Compound  Space group  Method  Remark  Formation enthalpy [eV/atom]  experimental value
Ta5WTiC7  R3m, no. 160  vdW-DF-cx  doubtful: it includes the strain energy of another functional's geometry  -0.62  -
hafnium monoboride  Cmcm, no. 63  BEEF-vdW  doubtful: it includes the strain energy of another functional's geometry  -0.73  HfB (phase not stated): formation enthalpy = -47 kcal/mol (298 K)
BaMo2WSe3  P21/m  DFT (PBEsol)  -  -0.78  -
RhAuSn2  P-3m1, no. 164  DFT (LDA)  doubtful: it includes the strain energy of another functional's geometry  -0.38  -
TiNb5Co6  Immm, no. 71  DFT (r2SCAN)  -  -0.08  -
Ba4PoI4  C2/m, no. 12  rev-vdW-DF2  doubtful: it includes the strain energy of another functional's geometry  -1.77  -
CdHg2Zn2Te5  R3m, no. 160  DFT (r2SCAN)  -  -0.40  -
HfZr5N6  P-62m, no. 189  PET-OMat-S (machine-learned potential)  -  -1.55  -